{"compound": "barium titanium niobium selenide Ba₂TiNbSe₆", "space_group": "No. 164", "method": "PBE", "volume [Å³ per atom]": 27}
{"compound": "cobalt nickel tungsten oxide CoNi₂WO₆", "space_group": "No. 146", "method": "AM05+U", "largest spin moment on one atom [μB]": 2.722}
{"compound": "Pt₂LaZn intermetallic", "space_group": "No. 123", "method": "PW91", "volume [Å³ per atom]": 20}
{"compound": "W₂Mo₂S₇Se", "space_group": "No. 6", "system": "-1.6% equibiaxial strain in (001)", "method": "PBE+D3(BJ)", "remark": "doubtful", "electron effective mass [electron masses]": 0.70}